Task: estimate the rev-vdW-DF2 result for HNEt2 adsorbed on bare W(110) (adsorbed without dissociation, 0.88/nm²).
Answer: length of the shortest adsorbate-to-surface N-W bond 2.33 Å

Task: estimate the RPBE on r2SCAN geometries result for Zr on Ru's site at the coherent twin boundary on (10-11) in Ru (space group P63/mmc) (remark: not checked against measurements; the reference site may not be converged).
Answer: segregation energy at the smaller site in the fault plane (negative = bound) 0.287 eV and segregation energy at the lowest-energy site near the fault (negative = bound) -0.554 eV

Task: estimate the RPBE//r2SCAN+rVV10 result for initially bare amorphous InGaZnO4, after adsorbing 7.7 HCl per nm² (1.16 nm² cell) (remark: a rebuilt layer, which a real surface needn't reach; one patch of a glass that a learned potential made).
Answer: modification-induced vacuum level shift, measured against the potential deep inside the slab 0.08 eV

Q: What does r2SCAN-D4//ωB97X-D3(BJ) give for the electron-induced fragmentation of a free Ti(NH$_2$) molecule into a singly charged titanium cation, neutral NH$_2$ and 2 outgoing electrons (remark: not checked against measurements)?
A: The 0 K thermochemical limit for the reaction is 10.11 eV.

Task: estimate the PBEsol ΔSCF on r2SCAN+rVV10 geometries result for an O atom (bonded to C and Hf, and to Si of the surface; O-C 1.43 Å, O-Hf 2.09 Å, O-surface Si 1.85 Å) of intact adsorbed Hf(OMe)4 on dehydrated amorphous SiO$_2$ with strained, exposed Si sites and 1.4 free OH/nm² (adsorption density 0.69 nm⁻²) (remark: not checked against measurements; one small patch, and a learned potential made the glass; the surface is metastable, as it has a lower form; at best metastable, as a reacted form is lower).
Answer: ΔBE(O 1s) vs. O bonded to C and Hf in Hf(OMe)4(g) 1.95 eV

Task: estimate the DFT-r2SCAN result for nickel solute at the Σ5 (310)[001] coincidence-site-lattice symmetric tilt boundary in bcc molybdenum (solute on the Mo site 2.1 Å away from the interface plane, boundary area of 0.78 nm² per solute atom) (remark: this method missed its lab check).
Answer: E$_{seg}$ relative to a substitutional site in bulk Mo (negative if bound) -0.48 eV

Q: What does r2SCAN+rVV10 on rescaled PBEsol geometries give for brittle cleavage along a (0001) sheet of Sb solutes occupying Co lattice sites in Co (cobalt metal) (space group P6$_3$/mmc, #194) (Γ_Sb = 4.78 nm⁻² (1 per 4 primitive 2D cells), cell charge q = 0, cleaved between atomic planes spaced by 1.98 Å) (remark: not checked against measurements)?
A: The change in unrelaxed cleavage energy per Sb atom with respect to the pristine crystal is -1.72 eV, the σ$_{max}$ of the rigid traction–separation curve (estimated at the PBEsol peak position) is 27.2 GPa and the relative change in peak traction with respect to the pure crystal, estimated at the PBEsol peak opening is -26.1 %.

Q: What does transition-state theory on rev-vdW-DF2//r2SCAN+rVV10 give for the reaction O-H* + MoO2Cl2 → O-MoO2Cl* + HCl at a full inhibitor layer of acetylacetone (enol) (bound by Hacac + OH* → C5H7O2* + H2O; 2.0 per nm²), less one molecule per cell, on amorphous TiO$_2$ with 4.1 OH/nm² (supercell area 1.46 nm², p$_{gas}$ = 10 Pa) (remark: not checked against measurements; from a constrained structure, not a true saddle; one patch of a glass that a learned potential made; with estimated vibrations)?
A: The k$_B$ T² d ln k/dT for the reaction from the adsorbed state at 400 °C is 0.67 eV, the log10 of the surface reaction rate constant relative to the adsorbed state, k in s⁻¹, T = 400 °C is 7.5 and the log10 of the reactive sticking coefficient at 400 °C is -3.1.

Task: estimate the DFT-r2SCAN result for InGaZnO$_4$ (R3m) containing 1.4×10²¹ cm⁻³ of Hf_Ga defects (11.1% of Ga sites) (non-SOC calculation, crystal with distinct Ga and Zn layers, ordered array of charge-neutral dopants, undoped lattice constants from r2SCAN) (remark: not checked against measurements).
Answer: Fermi energy above the conduction band edge for jellium doping of the pure host to the same electron density 1.344 eV

Q: What does HISS give for a Si dangling bond (backed by three Si) with added H near the interface of nitrided SiO2 on Si(001) (at a depth of 1.4 Å in the Si from interface 1) (remark: one site in one model; shallow levels aren't counted; a lower structure may be missing)?
A: The single stable charge state over the full range of E$_F$ in the Si gap is 0.00 e.

Q: What does HSE06 (partly with r2SCAN force constants) + T-matrix and Boltzmann transport give for Au substituting for Si (AuSi) in beta-trisilicon tetranitride (orientational average, Au in an off-center position, net defect charge -3, free-carrier scattering omitted) (remark: the same calculation in r2SCAN missed its lab check on dopants that give free carriers; the defect's scattering is probably a little low; rough, as it's largely extrapolated to long waves; this method makes the pure crystal's conductivity far too high)?
A: The phonon thermal conductivity at 300 K and a defect density of 1 × 10²¹ cm⁻³ is 11.5 W m⁻¹ K⁻¹.

Task: estimate the r2SCAN with semicore states result for an O atom (bonded to 2 Ga and 2 Zn at 1.84 to 2.37 Å) in amorphous In-Ga-Zn oxide (In:Ga:Zn = 4:2:3) (defect-free, quenched sample 2) (remark: such values missed their lab check; a learned potential made the glass).
Answer: ¹⁷O quadrupole coupling constant (C_Q) -3.05 MHz

Task: estimate the r2SCAN ΔSCF on r2SCAN+rVV10 geometries result for a C atom (bonded to 3 H and Si; C-Si 1.85 Å) of intact adsorbed trimethyl(pyrrolidino)silane on amorphous Al$_2$O$_3$ with 7.2 OH groups/nm² (adsorption density 0.90 nm⁻²) (remark: not checked against measurements; one small patch, and a learned potential made the glass; the surface is metastable, as it has a lower form; a bond of the surface opens).
Answer: core-level C 1s binding-energy shift (relative to C bonded to 3 H and Si in gaseous SiMe3(NC4H8)) -0.21 eV, initial-state part of the C 1s shift (relative to C bonded to 3 H and Si in gaseous SiMe3(NC4H8)) 0.75 eV and final-state (screening) part of the C 1s shift (relative to C bonded to 3 H and Si in gaseous SiMe3(NC4H8)) -0.96 eV

Q: What does transition-state theory on rev-vdW-DF2//r2SCAN+rVV10 give for methoxo(methyl)bis(methylcyclopentadienyl)hafnium adsorbed on amorphous WO3 with 4.1 OH per nm² (a model of tungsten's native oxide) (1.46 nm² cell, gas at 10 Pa) (remark: not checked against measurements; one patch of a glass that a learned potential made)?
A: The log10 of the equilibrium fractional coverage by the intact molecule at 250 °C, ignoring reactions is -7.3.

Task: estimate the RPBE at r2SCAN's lattice result for As on Si's site next to interstitial O in diamond cubic Si (space group Fd-3m) (charge +1, Cs symmetry, local vibrational mode: the 2nd highest of 2, mostly of atoms other than the defect's O).
Answer: ω$_{harm}$ (64-site cell, 1 k-point) 616 cm⁻¹

Q: What does r2SCAN+rVV10 give for wurtzite AlN co-doped with Zn (8.33% of cation sites) and Ti (8.33% of cation sites) ((0001) film, biaxial strain ε = 0%, one quasi-random cation arrangement in an Al$_{40}$Zn$_4$Ti$_4$N$_{48}$ cell) (remark: this method missed its lab check)?
A: The high-frequency dielectric constant perpendicular to the c axis is 4.70 and the ion-clamped dielectric constant parallel to c is 5.10.